First-principles data

Within DFT-r2SCAN, MnF4 in I41/a is found to have a calculated band gap Eg of 2.33 eV. Within r2SCAN+rVV10, CsLiCdTe2 in P42/mmc is found to have a calculated band gap Eg of 2.01 eV. Within DFT-r2SCAN, CeNiGe in P6₃/mmc, No. 194 is found to have a calculated band gap Eg of 0.08 eV. Within DFT-HSE06, cubic perovskite potassium trifluoromanganate is found to have a calculated band gap Eg of 5.11 eV. CaBe₂P₂ in P3̄m1, No. 164 was studied in HSEsol, where its calculated band gap Eg equals 1.28 eV. Within DFT-HSE06, Nd₂AlO₃N in I4mm, No. 107 (remark: 4f levels left out) is found to have a calculated band gap Eg of 2.05 eV. Within r2SCAN+rVV10, Zr₂AsTe₂ in R3̄m, No. 166 is found to have a calculated band gap Eg of 0.00 eV. In the lab, CdAl2S4 (tetragonal, I-4) shows a band gap of 4.2 eV (approximate). Within HSEsol, cadmium aluminum sulfide in I4̄2m, No. 121 is found to have a calculated band gap Eg of 3.59 eV. K₃CaHP₂O₈ in C2/m, No. 12 was studied in DD-r2SCANH, where its calculated band gap Eg equals 9.41 eV. CaBe2N2 in P4/mbm was studied in DFT-HSE06, where its calculated band gap Eg equals 1.89 eV. Within DFT-HSE06, Mg₂ScCr₃S₈ in R3̄m, No. 166 is found to have a calculated band gap Eg of 2.63 eV. CsC2N3 in Imm2 was studied in DFT-HSE06, where its calculated band gap Eg equals 5.35 eV. Within DFT-r2SCAN, Sc₂Bi in P6₃/mmc, No. 194 (no spin) is found to have a calculated band gap Eg of 0.00 eV. CaIrO4 in Fdd2 was studied in DFT-r2SCAN, where its calculated band gap Eg equals 0.62 eV. MnFeSe₂ in Pccm, No. 49 was studied in DFT-HSE06, where its calculated band gap Eg equals 2.12 eV. Tl₇Fe₂O₂Cl₈ in Immm, No. 71 was studied in DFT-r2SCAN, where its calculated band gap Eg equals 0.00 eV. Within DFT-PBE, Sc₃MgN in Pm3̄m, No. 221 is found to have a calculated band gap Eg of 0.00 eV. Within DFT-PBE, BaZnAsH in P3m1 is found to have a calculated band gap Eg of 1.00 eV. TlTaOCl4 in C2 was studied in DFT-HSE06, where its calculated band gap Eg equals 3.04 eV. Within PBE0, Lu₄B₂O₉ in Cm, No. 8 is found to have a calculated band gap Eg of 6.67 eV. When CuAlS2 (chalcopyrite, I-42d) is measured, the band gap is 3.5 eV. copper aluminium disulphide in P3m1, No. 156 was studied in DFT-HSE06, where its calculated band gap Eg equals 2.38 eV. Experimentally, Hg2Nb2O7 (Fd-3m) has a band gap of 1.8 eV. Within DD-r2SCANH with spin-orbit coupling, Hg₂Nb₂O₇ pyrochlore is found to have a calculated band gap Eg of 2.10 eV. Tm₂NiGe₆ in Amm2, No. 38 was studied in DFT-r2SCAN (remark: 4f levels left out), where its calculated band gap Eg equals 0.00 eV. Within DFT-HSE06, post-aragonite barium carbonate is found to have a calculated band gap Eg of 6.50 eV.